Computed values

[HSE06] monoclinic HfO₂ (P2₁/c, monoclinic), defect pair of S substituting for O and S substituting for O, q = -1, S = 1/2, 3-fold and 3-fold coordinated O sites with mean Hf–O distances of 2.08 and 2.08 Å, approximate C1 symmetry: spin population summed over all Hf atoms = 0.64 electrons, spin population summed over all O atoms = 0.34 electrons, spin population summed over all S atoms = 0.02 electrons
[r²SCAN on HSE06 geometries] HfZrO₄ (Pc, monoclinic), defect pair of Sr substituting for Hf and Sc substituting for Hf, spin-1/2 center of approximate C1 symmetry in the 0 charge state, polar o-phase, Hf and Zr ordered on alternate (001) planes (remark: a lower, rearranged state exists): spin population summed over all Hf atoms = -0.02 electrons, spin population summed over all O atoms = 1.00 electrons, spin population summed over all Sc atoms = 0.00 electrons, spin population summed over all Sr atoms = 0.02 electrons, spin population summed over all Zr atoms = -0.01 electrons